Computed values

Crystal & Space group & Case & Functional & Result \\
\hline
VO(OH)2 & C2/c & - & r2SCAN+U+rVV10 fit to orders, Monte Carlo & Curie temperature T$_{C}$ by total-energy mapping 6 K \\
ThSn$_{2}$S$_{4}$ & I-42d, No. 122 & - & r2SCAN+rVV10 & mass per unit volume 6.14 g/cm³; decomposition energy (negative if stable) 138 meV per atom; cohesive energy per atom 4.81 eV per atom \\
Si$_{3}$ON$_{3}$F & Pm, No. 6 & - & r2SCAN & heat of formation -1.92 eV per atom \\
CaHfF6 & Fm-3m & - & r2SCAN & mass per unit volume 3.59 g/cm³; decomposition energy (negative if stable) 26 meV per atom; cohesive energy per atom 5.85 eV per atom \\
SrThSnTe$_{4}$ & I2$_{1}$2$_{1}$2$_{1}$, No. 24 & - & r2SCAN+rVV10 & mass per unit volume 6.88 g/cm³; decomposition energy (negative if stable) 66 meV per atom; cohesive energy per atom 4.32 eV per atom \\
NiMnI4 & R-3m & - & r2SCAN+rVV10 & net magnetization 0.50 Bohr magnetons per atom \\
TlSe-type thallium indium ditelluride & I4/mcm, No. 140 & - & PBEsol & heat of formation -0.33 eV per atom \\
LiYB$_{2}$C$_{6}$ & P-6m2, No. 187 & - & r2SCAN & atomic volume 9.9 A^3/atom \\
rubidium germanium chloride & Ama2, No. 40 & - & HSEsol & net magnetization 0.00 Bohr magnetons per atom \\
FeNi$_{6}$Ga & P4/mmm, No. 123 & - & r2SCAN & atomic volume 11.0 A^3/atom \\
rubidium peroxide & Immm, No. 71 & - & derived from G0W0 with the Bethe-Salpeter equation (from r2SCAN) & computed optical bandgap mismatch relative to a target of 3.9 eV 0.41 eV \\
Cs$_{2}$Al$_{2}$SiAs$_{4}$ & Ibam, No. 72 & - & r2SCAN+rVV10 & mass per unit volume 4.26 g/cm³; decomposition energy (negative if stable) -27 meV per atom; cohesive energy per atom 3.54 eV per atom \\
ScMgOsSn & F-43m & - & r2SCAN & atomic volume 18.1 A^3/atom \\
RhBe$_{3}$ & P6$_{3}$/mmc, No. 194 & - & r2SCAN & atomic volume 9.3 A^3/atom \\
Mn$_{2}$SnSe$_{4}$ & C2/m, No. 12 & - & r2SCAN & atomic volume 24.8 A^3/atom \\
NiReO3 & P-31c & - & r2SCAN+U & net magnetization 0.00 Bohr magnetons per atom \\
Sr$_{2}$Rh$_{4}$H$_{13}$ & F-43m, No. 216 & - & r2SCAN & mass per unit volume 5.79 g/cm³; cohesive energy per atom 3.28 eV per atom; total DOS at the Fermi energy 0.16 per eV per atom \\
Sc$_{6}$Rh$_{16}$Si$_{7}$ & Fm-3m, No. 225 & - & r2SCAN & heat of formation -1.01 eV per atom \\
BaMo$_{3}$O$_{3}$N$_{2}$ & P-4m2, No. 115 & - & r2SCAN & atomic volume 12.5 A^3/atom \\
LiVCl$_{3}$ & P6$_{3}$22, No. 182 & transition: Néel & r2SCAN+U+rVV10 fit to orders, mean field & T_N^MF (total-energy mapping) 568 K \\
Na$_{3}$CaCoFe$_{3}$O$_{8}$ & P-4, No. 81 & - & r2SCAN & max. atomic moment 3.55 Bohr magnetons; spontaneous magnetization 0.11 T; energy of the lowest non-ferromagnetic order relative to the ferromagnetic state -260 meV per magnetic atom \\
CrWO$_{3}$F$_{3}$ & R3, No. 146 & - & r2SCAN+U & bulk modulus K 33 GPa \\
Ti5P3H & P63/mcm & - & r2SCAN & atomic volume 12.8 A^3/atom \\
tetragonal chromium monoboride & I4$_{1}$/amd, No. 141 & - & PBE & modulus of elasticity in shear 230.3 GPa; elastic modulus (E) 551 GPa \\